First-principles data

diffusion of the interstitial H along the (101̄2) twin boundary in WC-type TaN was studied in r²SCAN (remark: not checked against measurements), where its E_seg relative to the same defect in bulk TaN (negative = bound) equals -1.31 eV.